At the DFT (r2SCAN) level, a Zn atom (bonded to 3 O; to 4 O without the defect; 2.92 Å from the defect) at an O vacancy holding one H (charge +1; as H on metal; the missing O was bonded to 1 In and 2 Zn; nearest metals Zn at 1.8 Å, In at 2.2 Å, Zn at 2.9 Å, Ga at 3.1 Å and Ga at 3.2 Å) in low-density amorphous InGaZnO4 (5.24 g/cm³) (remark: such values missed their lab check; a learned potential made the glass) shows a nuclear quadrupole coupling constant C_Q of ⁶⁷Zn of 52.9 MHz and a ηQ of 0.16.